[ωB97M-V//ωB97X-D3(BJ)] gaseous InMe(NH3), name: ammine(methyl)indium (remark: not checked against measurements): vertical ionization potential = 6.83 eV, IP_ad = 6.59 eV
[ωB97M-V//ωB97X-D3(BJ)] gaseous AlMe3(SMe2), name: (dimethyl sulfide)trimethylaluminium (remark: not checked against measurements): vertical ionization potential = 8.99 eV, IP_ad = 7.96 eV, EA (adiabatic, anion made up of loosely associated fragments) = 0.29 eV
[ωB97M-V//ωB97X-D3(BJ)] gaseous ZnEtCl, name: chloro(ethyl)zinc: vertical ionization potential = 10.22 eV
[PBE0-D3(BJ)//ωB97X-D3(BJ)] gaseous FSO3H, name: fluorosulfonic acid: vertical ionization potential = 12.69 eV, IP_ad = 11.89 eV